Simulation summary

Formula & Symmetry & System & experiment & Theory & Remark & Result \\
\hline
RbLiZnF₆ & P312, #149 & fixed RbLiHgF₆ cell & - & vdW-DF-C09 & - & density of states within about 0.2 eV of the Fermi level 1.825 states/eV per atom \\
Hf₂AgCu & P4mm, #99 & - & - & r2SCAN & - & density of states within about 0.2 eV of the Fermi level 0.519 states/eV per atom; mean Fermi velocity 4.696 10⁵ m/s; Drude plasma energy (mean over directions) 4.431 eV; Drude plasma energy (in the basal plane) 4.716 eV; Drude plasma energy (along c) 3.796 eV; resistivity times mean free path, ρλ (mean over directions) 13.31 10⁻¹⁶ Ω m² \\
C49 HfSi2 & Cmcm & +1.5% biaxial strain in the (010) plane, other dimensions held & - & HSE06 & - & density of states within about 0.2 eV of the Fermi level 0.253 states/eV per atom; energy relative to the unstrained cell 8.313 meV/atom; mean in-plane stress, positive in tension 5.236 GPa \\
NbNiB & P6̄2m, #189 & - & - & PBEsol & doubtful: the average over energy may be far from the value at the Fermi level itself, and can even change the other way & density of states within about 0.2 eV of the Fermi level 0.459 states/eV per atom \\
dizirconium carbide & P3̄m1, #164 & fixed Nb₂C cell & - & OFR2 & - & density of states within about 0.2 eV of the Fermi level 0.702 states/eV per atom; mean Fermi velocity 3.309 10⁵ m/s \\
MoAl₅ & Amm2, #38 & - & - & WC & - & density of states within about 0.2 eV of the Fermi level 0.464 states/eV per atom \\
YScNi₄Ga₂ & P6̄m2, #187 & - & - & PBEsol & - & density of states within about 0.2 eV of the Fermi level 0.629 states/eV per atom; shear modulus (Hill average) 47.85 GPa; Young's modulus (Hill average) 126.3 GPa; elastic constant C11 211.7 GPa; elastic constant C12 107.1 GPa; elastic constant C13 70.86 GPa \\
Nb3Ru & Immm & - & - & optB88-vdW & - & density of states within about 0.2 eV of the Fermi level 0.650 states/eV per atom; mean Fermi velocity 5.330 10⁵ m/s \\
Pt₂Ga₂Al & P3̄m1, #164 & fixed Ni₂Ga₂Al cell & - & LDA & - & density of states within about 0.2 eV of the Fermi level 0.153 states/eV per atom \\
CaTi₂Ga₄ & I4/mmm, #139 & - & - & LDA & doubtful: the average over energy may be far from the value at the Fermi level itself, and can even change the other way & density of states within about 0.2 eV of the Fermi level 0.843 states/eV per atom \\
Ti₂Mo₂Pt & I4/mmm, #139 & - & - & LDA & - & density of states within about 0.2 eV of the Fermi level 0.588 states/eV per atom \\
ordered InP₀.₂As₀.₄Sb₀.₄ & C2/m, #12 & - & - & r2SCAN & - & density of states within about 0.2 eV of the Fermi level 0.470 states/eV per atom \\
ordered Sn₀.₂₅Ge₀.₁₂₅Si₀.₆₂₅ & P3m1, #156 & +0.8% isotropic strain within the (0001) plane & - & PBEsol & doubtful: the average over energy may be far from the value at the Fermi level itself, and can even change the other way & density of states within about 0.2 eV of the Fermi level 0.102 states/eV per atom \\
VNi₂Si₂ & I4/mmm, #139 & - & - & rev-vdW-DF2+SOC & - & density of states within about 0.2 eV of the Fermi level 0.583 states/eV per atom; largest spin moment on one atom 0.745 μB; largest orbital moment on one atom, in size 0.008 μB \\
YMn₂Ga₂C & P4/mmm, #123 & - & - & HISS & - & density of states within about 0.2 eV of the Fermi level 0.299 states/eV per atom; spin polarisation near the Fermi level -10.92 %; shear modulus (Hill average) 68.12 GPa; Young's modulus (Hill average) 165.8 GPa; elastic constant C11 206.4 GPa; elastic constant C12 62.82 GPa \\
VW & Cmmm & on the lattice of TaW & - & MS-PBEl & - & density of states within about 0.2 eV of the Fermi level 1.174 states/eV per atom; mean Fermi velocity 3.980 10⁵ m/s \\
Fe2P-type Pd₂Ge & - & +1% isotropic strain within the (0001) plane & - & PBEsol & - & density of states within about 0.2 eV of the Fermi level 0.240 states/eV per atom; energy relative to the unstrained cell 1.134 meV/atom; mean in-plane stress, positive in tension 0.966 GPa \\
TiZn₅ & Cmmm, #65 & - & - & r2SCAN+SOC & - & density of states within about 0.2 eV of the Fermi level 0.432 states/eV per atom \\
TaRhCo4 & F-43m & - & - & PBEsol & - & density of states within about 0.2 eV of the Fermi level 1.616 states/eV per atom; spin polarisation near the Fermi level -62.57 %; shear modulus (Hill average) 101.9 GPa; Young's modulus (Hill average) 268.9 GPa; elastic constant C11 379.8 GPa; elastic constant C12 182.0 GPa \\
WCu3Al4 & Cmmm & - & - & r2SCAN+SOC & - & density of states within about 0.2 eV of the Fermi level 0.305 states/eV per atom \\
AlRuPdIn & F4̄3m, #216 & - & - & WC & - & density of states within about 0.2 eV of the Fermi level 0.437 states/eV per atom; mean Fermi velocity 4.904 10⁵ m/s \\
hexagonal FeGe & P6/mmm & -1.2% uniaxial strain along [1-100] & unstrained FeGe (hexagonal, P6/mmm): ordered moment 1.67 μB (for Fe, 4.2 K) & rev-vdW-DF2 & - & density of states within about 0.2 eV of the Fermi level 0.829 states/eV per atom; spin polarisation near the Fermi level -47.77 %; largest spin moment on one atom 1.505 μB \\
MnRh₂Al₃ & P4/mmm, #123 & -1.5% isotropic strain within the (001) plane & - & HSE06 & - & density of states within about 0.2 eV of the Fermi level 0.245 states/eV per atom; spin polarisation near the Fermi level -43.36 %; largest spin moment on one atom 3.631 μB; energy relative to the unstrained cell 4.669 meV/atom; mean in-plane stress, positive in tension -3.542 GPa \\
V2Pd & Fmmm & - & - & HSE06 & - & density of states within about 0.2 eV of the Fermi level 0.694 states/eV per atom; mean Fermi velocity 4.562 10⁵ m/s \\
Ta₂Nb₇ & C2/m, #12 & - & - & LDA & - & density of states within about 0.2 eV of the Fermi level 1.493 states/eV per atom \\
LaCu₂Zn₃ & P6/mmm, #191 & - & - & rev-vdW-DF2 & - & density of states within about 0.2 eV of the Fermi level 0.495 states/eV per atom \\
Na₂WOCl₅ & I4mm, #107 & - & - & HSEsol & - & density of states within about 0.2 eV of the Fermi level 0.333 states/eV per atom \\
MgIr₂Sn₂ & P3̄m1, #164 & - & - & HISS & - & density of states within about 0.2 eV of the Fermi level 0.301 states/eV per atom \\
Ru₃Ir & Pmm2, #25 & - & - & HSE06 & - & density of states within about 0.2 eV of the Fermi level 0.680 states/eV per atom \\
Ta₇Mo & Cmmm, #65 & - & - & r2SCAN & - & density of states within about 0.2 eV of the Fermi level 1.144 states/eV per atom \\
TiTa₂Nb₂ & C2/m, #12 & - & - & HSE06 & - & density of states within about 0.2 eV of the Fermi level 1.098 states/eV per atom \\
LaRhIn₅ & P4/mmm, #123 & - & - & PBEsol & - & density of states within about 0.2 eV of the Fermi level 0.347 states/eV per atom \\